| Formula | Symmetry | Theory | Calculated band gap [eV] |
|---|---|---|---|
| Ga$_{2}$Al$_{4}$N$_{3}$As$_{3}$ | Cm, No. 8 | r²SCAN | 0.0 |
| Ag$_{2}$ScGaS$_{4}$ | I$\bar{4}$2m, No. 121 | GW (G₀W₀@r2SCAN) | 2.7 |